Computed values

Compound, Symmetry, Case, Functional, Remark, Result
PtS2, "P-3m1, no. 164", "nanosheet, 4L", PBE+D3(BJ), -, energy of cleavage 0.62 J m⁻²
1T-NiTe2, P-3m1, "(10-10) surface, 16.6 Å film", PBEsol, doubtful: it includes the strain energy of another functional's geometry, surface energy 0.63 J m⁻²